{"formula": "ordered Al0.25In0.5Ga0.25As0.5P0.5", "sg": "Cmm2", "xc": "PET-OMat-S+D3(BJ) (machine-learned potential)", "formation energy referenced to the P-42m phases of AlIn2GaAs4 and AlIn2GaP4 [meV/atom]": 6.670}